DFT results

Task: estimate the HSE06 hybrid DFT result for an O vacancy near the SiO2/Si0.75Ge0.25(110) interface, Si0.75Ge0.25 coherently strained to Si (site in the amorphous SiO2 film, 3.4 Å off interface 2, CN = 2 (Si)) (remark: one site in one model; the carrier is trapped on other atoms nearby; its rebonding leaves an atom further out short of a bond).
Answer: shortest distance across the vacancy, Si-Si (charge state +1) 5.23 Å and largest Hirshfeld spin of one atom, on Si (charge state +1) 0.52 μB

Q: What does r²SCAN+rVV10 give for the reaction O-H* + (O)2Ta(NMe2)3* → (O)3Ta(NMe2)2* + HNMe2 (later ligand exchange; following O-H* + Ta(NMe2)5 → O-Ta(NMe2)4* + HNMe2 and then O-H* + O-Ta(NMe2)4* → (O)2Ta(NMe2)3* + HNMe2; the grafted Ta is bonded to two O of the surface) on SiO2 (amorphous, OH coverage 4.1 nm⁻²) (lateral cell size 1.45 nm²) (remark: one patch of a glass that a learned potential made)?
A: The calculated gap of the thin slab with its surface states (before the step) is 3.88 eV, the calculated gap of the thin slab with its surface states (at the transition state) is 3.25 eV and the calculated gap of the thin slab with its surface states (after the step, with any gaseous product gone) is 3.88 eV.

Q: What does HSE06 hybrid DFT give for the arsenic vacancy with 2 added fluorine atoms near the interface of Al2O3 on Ga-terminated GaAs(001) (1.7 Å into GaAs from interface 1 (cation-terminated top (001) face of GaAs, in contact with Al2O3)) (remark: one site in one model)?
A: The net spin moment (charge state -1) is 0.00 μB.

Q: What does r2SCAN meta-GGA give for an O atom (bonded to 3 In and 1 Zn; 3.21 Å from the defect) at an O vacancy holding one H (charge -1; as H on metal; the missing O was bonded to 2 In, 1 Ga and 1 Zn; nearest metals In at 2.0 Å, In at 2.2 Å, Zn at 2.5 Å, Ga at 3.0 Å and Zn at 3.1 Å) in amorphous indium gallium zinc oxide with an atomic ratio of In:Ga:Zn = 2:1:3 (remark: not checked against measurements; a learned potential made the glass; metals trap two of the electrons, and in HSE06 such forms are almost never as stable as charge +1; without the cell's charged background, about 0.2 eV higher per unit of positive charge; with the core hole its sign may differ)?
A: The initial-state O 1s binding-energy shift (relative to its element's mean in the defect-free film) is 0.44 eV and the initial-state O 1s binding-energy shift (relative to the same atom without the defect) is 0.07 eV.

Q: What does PBEsol on HSE06 geometries give for the (Be_Ga–F_i) defect complex in wurtzite GaN (charge -1, spin 1/2, about Cs symmetry, nucleus: N with 3 Ga at 1.87 to 1.92 Å and 1 F at 2.05 Å, with the most spin)?
A: The isotropic ¹⁴N hyperfine coupling a is 23.8 MHz, the axial ¹⁴N hyperfine coupling b (A∥ = a + 2b) is 33.8 MHz, the quadrupole coupling eQVzz/h of ¹⁴N is 2.98 MHz and the net spin on the atom (in its Voronoi cell) is 0.672 electrons.

Task: estimate the r²SCAN+rVV10 result for a bilayer of ZrSSe (S-Zr-Se from the bottom) with its upper layer shifted 1/6 of the cell's long diagonal from AbC CbA stacking (sites lettered from the bottom, anions in capitals, AbC AcB is at 1/3) (remark: not checked against measurements).
Answer: energy relative to AbC AcB stacking 38.00 meV per unit cell, interlayer spacing between the facing atomic planes 3.409 Å and electrostatic potential step (vacuum above minus below) -138.2 mV

Task: estimate the HSE06 hybrid DFT result for O on N's site next to Zr on Al's site in wurtzite AlN (P63mc) (in its lowest form at each charge) (remark: not checked against measurements).
Answer: lowest principal value of the elastic dipole (positive if it expands the crystal) (charge +1, Fermi level at the valence band top) 9.9 eV, middle principal value of the elastic dipole (positive if it expands the crystal) (charge +1, Fermi level at the valence band top) 10.1 eV and highest principal value of the elastic dipole (positive if it expands the crystal) (charge +1, Fermi level at the valence band top) 11.9 eV

Q: What does r2SCAN meta-GGA give for an O atom (bonded to 2 In and 1 Zn; 2.81 Å from the defect) at an O vacancy with one H 2.8 Å away (charge -1; as H on metal; the missing O was bonded to 3 In; the metals nearest to the vacant site are In at 1.9 Å, In at 2.0 Å, In at 2.5 Å, In at 3.1 Å and In at 3.2 Å) in amorphous indium gallium zinc oxide with an atomic ratio of In:Ga:Zn = 4:2:3 (remark: such values missed their lab check; a learned potential made the glass; metals trap two of the electrons, and in HSE06 such forms are almost never as stable as charge +1)?
A: The quadrupole coupling C_Q of ¹⁷O is 5.15 MHz and the field-gradient asymmetry η is 0.62.

Q: What does r²SCAN+rVV10//rev-vdW-DF2 give for the surface reaction SiH3CH3(a) → CH3(a) + SiH3(a) on Si-terminated NiSi2(111) with Cl preadsorbed at 9.5 atoms nm⁻² (lateral cell area: 1.15 nm²) (remark: not checked against measurements; the surface itself rearranges; the layer rearranges into a higher form than its reference, and a lower one may exist)?
A: The reaction energy (each species adsorbed separately) is 1.15 eV.

Task: estimate the harmonic transition-state theory on rev-vdW-DF2 result for the reaction Ni(tmeda)Cl2* + SiH3* → Ni(tmeda)Cl* + SiH3Cl* on Ni/Si-terminated NiSi(010) (axes b < a < c) (tmeda: tetramethylethylenediamine) (remark: this method missed its lab check on barriers; a pose with a barely broken bond is lower; the path may rise further; only an estimate, as no saddle converged).
Answer: log10 of the forward rate constant in s⁻¹ (200 °C, per site at unit coverages) 9.5, log10 of the forward rate constant in s⁻¹ (300 °C, per site at unit coverages) 10.0 and log10 of the forward rate constant in s⁻¹ (400 °C, per site at unit coverages) 10.3

Task: estimate the r²SCAN ΔSCF result for an added O atom (bonded to 5 Ti at 2.09 to 2.33 Å; in the electrode's outer plane) at O on N's site (in the electrode's outer plane) in a stack of TiN(001)/ZrO2(010)/TiN(001) heterostructure with ZrO2 in the monoclinic phase (remark: atoms' shifts narrowly missed their lab check; one small model of the interface; the stack has a lower, rebuilt form; the stack's own moments are left out; the oxide's binding energies are probably too high).
Answer: core-level O 1s binding energy (from the Fermi level, calibrated to one measured line) 530.71 eV

Task: estimate the r2SCAN meta-GGA result for a Ga atom (bonded to 4 O; 3.91 Å from the defect) at interstitial H (charge -1; as H on metal; nearest metals In at 1.8 Å, In at 1.9 Å, Ga at 2.9 Å, Ga at 3.0 Å and Ga at 3.1 Å) in amorphous indium gallium zinc oxide with an atomic ratio of In:Ga:Zn = 3:2:1 (remark: such values missed their lab check; a learned potential made the glass; usually not the lowest form at this charge; includes a lasting rearrangement of the glass).
Answer: quadrupole coupling C_Q of ⁷¹Ga 32.0 MHz and field-gradient asymmetry η 0.29

Q: What does r2SCAN meta-GGA give for an O atom (bonded to 4 Zn; 3.54 Å from the defect) at an O vacancy holding one H (charge +1; as H on metal; the missing O was bonded to 1 In and 3 Zn; nearest metals Zn at 2.1 Å, Zn at 2.2 Å, Zn at 2.4 Å, In at 2.4 Å and Zn at 3.1 Å) in a-InZnO (In:Zn = 1:5) (remark: not checked against measurements; a learned potential made the glass; without the cell's charged background, about 0.2 eV higher per unit of positive charge; with the core hole its sign may differ)?
A: The initial-state O 1s binding-energy shift (relative to its element's mean in the defect-free film) is -0.07 eV and the initial-state O 1s binding-energy shift (relative to the same atom without the defect) is -0.13 eV.

Q: What does rev-vdW-DF2//r²SCAN+rVV10 give for the reaction O(surface) + F2(g) → 2 F(surface) + 1/2 O2(g) on hexagonal La2O3(0001), clean at the outset, after O→F exchange of 5.8 O per nm² with 2 F per O removed (A = 1.20 nm² per surface cell) (remark: not checked against measurements; a rebuilt layer, which a real surface needn't reach; the slab may be too thin)?
A: The mean reaction energy (from zero up to this coverage) is -6.11 eV.

Task: estimate the PBEsol on r²SCAN geometries result for K migration by the vacancy mechanism in VN (P-6m2) (on V's site, paired with a vacancy of V) (remark: the same calculation in r2SCAN missed its lab check; a structure wasn't relaxed in its final electronic state).
Answer: activation energy of diffusion at a fixed vacancy concentration 1.90 eV

Q: What does DFT (PBEsol) give for the band of the Hf-O stretch of OH bonded to Hf (mixed with the torsion of OH bonded to Hf; 3 modes per cell) at the reacting site before the step O-H* + HfI4 → O-HfI3* + HI on hydroxylated (-111)-oriented monoclinic HfO2 surface with 2.3 × 10¹⁴ terminal and 2.3 × 10¹⁴ bridging OH per cm² (A_cell = 1.3 nm²) (remark: not checked against measurements; less sure, as it couples to atoms that were held; rough, from few k-points)?
A: The infrared intensity (per cell, summed over both in-plane directions) is 180 km/mol.

Q: What does PW6B95-D3(BJ)//ωB97X-D3(BJ) give for the protonolysis reaction AlH2(C2H5)(g) + H2(g) → AlH3(g) + C2H6(g) (remark: the same calculation in ωB97M-V missed its lab check on activation energies)?
A: The activation enthalpy at 298 K (from separated reactants, singlet path) is 96.7 kJ/mol.

Q: What does r²SCAN+rVV10 give for the band of the C-C stretch of CH2 bonded to C and Si (mixed with the C-C stretch of CH3 bonded to C; rock of CH3 bonded to C; the lower in wavenumber of 2 such; one mode per cell) at the reacting site after the step N-H* + Si(nPr)(OMe)3 → N-Si(nPr)(OMe)2* + MeOH on β-Si3N4(0001) with 6.0 NH2/nm² and 6.0 NH/nm² (A_cell = 1.5 nm²) (remark: the product may have lower forms)?
A: The mean length of the stretching bonds is 1.531 Å, the Cartesian force constant between the bond's two atoms (along the bond) is 16.9 eV/Å² and the share of the named motion in the band is 30 %.

Q: What does HSE06 hybrid DFT give for the (C_Al–Si_Al) defect complex in α-Al2O3 (charge +1, spin 1/2, about C3 symmetry, nucleus: Al with 6 O at 1.80 to 2.14 Å, 3.12 Å from the atom with the most spin, mean of 3 alike)?
A: The quadrupole coupling eQVzz/h of ²⁷Al is 6.59 MHz, the field-gradient asymmetry η is 0.28, the net spin on the atom (in its Voronoi cell) is 0.007 electrons, the net s spin on the atom (in its PAW sphere) is 0.002 electrons, the net p spin on the atom (in its PAW sphere) is 0.002 electrons and the net d spin on the atom (in its PAW sphere) is 0.001 electrons.

Task: estimate the LDA on r²SCAN+rVV10 geometries result for a shorted capacitor of tetragonal (P4mm) PbTiO3 (001) between Pt(001) electrodes (17 cation planes thick, ending in PbO, fcc Pt strained to fit the film, abrupt single-domain model, with Ba in place of all the outermost cations at its top interface, polarized toward the top interface) (remark: not checked against measurements; carriers spilled into the film in r2SCAN+rVV10, so barriers and fields reflect a pinned band edge, not the interface).
Answer: shift of the top interface's electron barrier from the stoichiometric interface's -0.85 eV

Q: What does r²SCAN+rVV10 on rescaled PBEsol geometries give for the step along the [01-1] direction, of the type produced by an offcut toward (111), on the (211)-oriented surface of cubic W (Im-3m) (no reconstruction, monolayer-high) (remark: not checked against measurements; not converged with the slab's thickness or the k-mesh; run without spin, though a magnetic state lies lower; not resolved from the numerical error)?
A: The step-step repulsion coefficient A (in an energy per length of A/w² for terraces of width w) is -703 meV Å.

Task: estimate the r²SCAN+rVV10 on rescaled rev-vdW-DF2 geometries result for outward diffusion of O at the Al/Co-terminated CoAl(110) surface (the most weakly bound atom of an adsorbed layer of 4.4 O atoms/nm² (3 per cell), with the others left on the surface, from its most stable site up to 2.15 Å deep to that on the surface) (remark: not checked against measurements; the slab may have a lower magnetic state; a lower route may have been missed; the saddle leads to a state with another adatom moved).
Answer: overall barrier (without zero-point energy) 0.69 eV

Task: estimate the r²SCAN+rVV10 result for the band of the symmetric Si-H stretch of SiH3 bonded to Ge (one mode per cell) at the reacting site after the step SiH3Cl(g) → SiH3* + Cl* (at neighbouring atoms of two dimers in one row (bare Ge and bare Ge)) on Si(001)-(2×1):H surface (termination intact outside the sites involved) (A_cell = 2.4 nm²) (remark: not checked against measurements; the product may have lower forms).
Answer: infrared intensity (per cell, field normal to the surface) 20 km/mol

Q: What does r²SCAN+rVV10 on r²SCAN geometries give for the recoil ejection of Mo from the surface of pristine Mo(211) (kick along the outward normal to Mo, 12 Mo-Mo bonds to the surface, 1.05 Å below the highest atom, 0.97 nm² cell at 0 K) (remark: the same calculation in r2SCAN missed its lab check on differences between elements' cohesive energies)?
A: The frozen-atom removal energy (to take neutral Mo far away with every atom frozen) is 8.78 eV.

Q: What does LAK on r²SCAN geometries give for a Zn atom (bonded to 5 O at 1.90 to 2.45 Å) in a-GaZnO (Ga:Zn = 1:2) (defect-free quenched configuration #4) (remark: such values missed their lab check; a learned potential made the glass)?
A: The quadrupole coupling C_Q of ⁶⁷Zn is 36.2 MHz.

Task: estimate the HISS result for a N_O center in rock-salt MgO (total magnetization (μB): 1 for q = +2, 2 for q = +1) (remark: one charge is never the lowest (negative U); a lower electronic state was found; such values missed their lab check).
Answer: vertical emission energy if radiative (electron capture at charge +2) 1.00 eV and vertical photoionization energy (hole release from charge +2) 6.81 eV

Q: What does DD-r²SCAN give for the (Al_Zr–H_i) defect complex in HfZrO4 (Pc) (total magnetization (μB): 0 for q = 0, 1 for q = -1) (remark: one charge is never the lowest (negative U))?
A: The mass-weighted displacement ΔQ between the charge states (0/-1) is 2.29 amu^½ Å and the largest displacement of an atom between the charge states (0/-1) is 0.21 Å.

Q: What does rev-vdW-DF2 give for the reaction Ni(acac)2* → Ni(CH3C(O)CC(CH3)O)(acac)* + H* on Al/Ni-terminated NiAl(110) precovered with 3.0 C2H5 per nm² (1.64 nm² cell, acac: acetylacetonate) (remark: this method missed its lab check on clean surfaces' barriers; any barrier to entering the layer is left out)?
A: The energy of the transition state relative to the gas-phase reactant is 0.04 eV.

Q: What does r2SCAN meta-GGA give for an additional N atom in a-W4N (in one cell, at the highest saddle of the easiest endless path, with nearby atoms W 1.97, W 1.98, W 2.11, W 2.12 Å away) (remark: a learned potential made the glass; no mode is imaginary here, as the unstable one also moves the host)?
A: The vibrational frequency of N in the fixed host (lowest of three modes) is 162 cm⁻¹, the vibrational frequency of N in the fixed host (middle of three modes) is 390 cm⁻¹ and the vibrational frequency of N in the fixed host (highest of three modes) is 693 cm⁻¹.

Q: What does DFT (PBEsol) give for AlN, layered hexagonal, buckling suppressed by constraint, cation-site dopants Mg (8.33%) and Zr (8.33%) (film constrained in plane to the (0001) net of the wurtzite phase, equibiaxial strain -1%, alloy modeled by one Al40Mg4Zr4N48 SQS) (remark: not checked against measurements)?
A: The lattice constant a is 3.151 Å and the lattice constant c is 4.535 Å.

Q: What does HSE06 hybrid DFT give for an Ag_Zr center in m-ZrO2 (total magnetization (μB): 1 for q = -2, 0 for q = -3)?
A: The transition level above valence band (-2/-3) is 2.78 eV and the transition level below conduction band (-2/-3) is 2.51 eV.

Q: What does HSE06 hybrid DFT give for single missing O atom in a stack of amorphous SiO2 between two TaN(001) electrodes with 4.0 further O atoms per nm² (in a-SiO2, 5.8 Å from the outermost atomic plane of the electrode at interface 2, coordinated by 2 Si, 8.0×10¹³ cm⁻²) (remark: one site in one model)?
A: The charge state at the electrode's Fermi level is 0.00 e, the number of Bader electrons that the electrode gains from the defect is 0.00 and the shortest distance across the vacancy, Si-Si is 2.34 Å.